We ran OFR2 on tetragonal WPt4 (I4/m, #87) (ε_biax = -1.2% in the (110) plane) and found that its density of states within about 0.2 eV of the Fermi level is 0.827 states/eV per atom.
When monoclinic Y3CoC4 (C2/m, #12) is calculated with hybrid DFT (HSE06), the density of states within about 0.2 eV of the Fermi level is 0.205 states/eV per atom.
When tetragonal Ca2MgNi4Al3 (P-4m2, #115) (+0.8% uniaxial deformation along [001]) is calculated with vdW-DF2 (remark: doubtful), the density of states within about 0.2 eV of the Fermi level is 0.589 states/eV per atom.
We ran OFR2 on rhombohedral Zr2WTi2C5 (R3m, #160) (+1% uniaxial deformation along [0001]) and found that its density of states within about 0.2 eV of the Fermi level is 0.236 states/eV per atom.